With r²SCAN+rVV10, we obtain for bis(acetylacetonato)dicarbonylruthenium adsorbed on a full inhibitor layer of butanethiol (bound by BuSH → C4H9S* + ½ H2; 5.6 per nm²) on clean (100)-oriented TiN surface (cell footprint 1.78 nm²) (remark: not checked against measurements; the reference layer relaxed to a lower form) a non-dissociative adsorption energy (negative if bound) of -0.47 eV.

Calculations on H2 adsorbed on a-TiO2 at 4.1 OH nm⁻² with surface-bound O-MoH(C5H5)2* from the Cp2MoH2 + O-H* step with H2 elimination (cell footprint 1.46 nm²) with rev-vdW-DF2//r²SCAN+rVV10 (remark: not checked against measurements; one patch of a glass that a learned potential made) yield a non-dissociative adsorption energy (negative if bound) of -0.10 eV.

Calculations on (cyclopentadienyl)trimethoxohafnium adsorbed on clean C54-TiSi2(001) (cell footprint 1.57 nm²) with r²SCAN+rVV10 (remark: not checked against measurements; the slab has a lower form) yield a non-dissociative adsorption energy (negative if bound) of -3.54 eV.

Calculations on HfCl4 adsorbed on dimerized Si(100)-(2×1) slab bearing one NH2 per dimer along one side of the row and one H per dimer along the other (cell footprint 1.18 nm²) with optB88-vdW//r²SCAN+rVV10 (remark: not checked against measurements) yield a non-dissociative adsorption energy (negative if bound) of -1.76 eV.